monoclinic AlMgGeN₃ (P2₁)
functional: r²SCAN
enthalpy of formation: -1.02 eV per atom

In2Ge3N4 (P21/m)
functional: r²SCAN
calculated density: 6.05 g cm⁻³
energy above the convex hull of competing phases: 32 meV/atom
cohesive energy of the solid: 4.05 eV per atom
electronic DOS g(EF): 0.11 per eV per atom

cubic ordered W₀.₈₇₅Mo₀.₁₂₅ (Im3̄m)
functional: r²SCAN
enthalpy of formation: 0.01 eV per atom

tetragonal lithium yttrium tetrafluoride (LiYF₄) (I4₁/a)
functional: HSE
calculated energy band gap: 10.33 eV
experimental value: band gap 10.0 eV (scheelite)

HfTiSbSe6 (C2/m)
functional: r²SCAN+rVV10
calculated density: 5.98 g cm⁻³
energy above the convex hull of competing phases: 37 meV/atom
cohesive energy of the solid: 4.40 eV per atom

monoclinic Nb₅HfC₄ (C2/m)
functional: r²SCAN
shear modulus G: 116 GPa
Young's modulus (Y): 298 GPa

trigonal BeMgSiC₂ (P3m1)
functional: diffusion Monte Carlo on cohesion (with LDA's fixed nodes)
cohesive energy E_coh from diffusion quantum Monte Carlo: 5.10 eV per atom

monoclinic Fe₅NaO₈ (Cm), transition: Néel
functional: r²SCAN linear response
Weiss constant θ from linear-response Jij: -1501 K

monoclinic TcTiO₄ (P2₁/c)
functional: HSE
calculated smallest direct gap: 1.75 eV

cubic Li₆NI₃ (Fm3̄m), (110) slab
functional: r²SCAN
remark: perhaps lowered by a distortion
surface formation energy: 0.17 J/m²

triclinic RuNbCrSe₆ (P1)
functional: r²SCAN+rVV10
V/N: 20.9 Å³ per atom

SnSF2 (P1)
functional: r²SCAN+rVV10
enthalpy of formation: -1.83 eV per atom

trigonal Mg₃TeO₅ (P3₁21), treated as non-magnetic
functional: r²SCAN+U+rVV10
enthalpy of formation: -2.39 eV per atom

BaV2As2 (I4/mmm)
functional: r²SCAN
enthalpy of formation: -0.88 eV per atom

rhombohedral Ru₃MnSi₄ (R3)
functional: GGA-PBEsol
shear modulus G: 113 GPa
Young's modulus (Y): 290 GPa

orthorhombic Fe₄MgP₂ (Pnnm)
functional: r²SCAN
largest atom-resolved magnetic moment: 2.23 μB
magnetization: 0.00 T
abs(P(EF)): 0.00 %
energetic preference for ferromagnetism over the lowest-lying alternative ordering: -26 meV per magnetic atom